| Formula | Symmetry | System | Method | Remark | Result |
|---|---|---|---|---|---|
| Ga4Al2PAs5 | Cm | - | PBE0@PBE | - | calculated band gap 2.43 eV |
| CdI2-type RhTe2 | - | +2.4% (0001) biaxial strain | DFT (PBE) | without LO-TO splitting | highest zone-center phonon 177 cm-1 |
| HfTiCu2Ge2 | I4mm | +2.4% biaxial strain in the (110) plane | DFT (PBEsol) | - | volume 15.5 Å³/atom |
| SiCO4 | No. 20 | - | DFT (PBEsol) | - | lattice constant a 6.263 Å; lattice constant b 6.265 Å; lattice constant c 6.237 Å; density 2.825 g/cm³; mean distance to the nearest neighbour 1.426 Å; shortest distance from Si to its first shell of neighbours 1.631 Å |